{"compound": "tetragonal Bi2FeAlO6", "space_group": "P4/mmm", "method": "DFT-PBE", "density ρ [g/cm³]": 8.875, "average nearest-neighbor distance ⟨d_NN⟩ [Å]": 2.058, "lattice parameter a [Å]": 3.805, "length of lattice vector c [Å]": 7.713, "mean bond length between the Fe site and its 6 nearest neighbours [Å]": 1.922}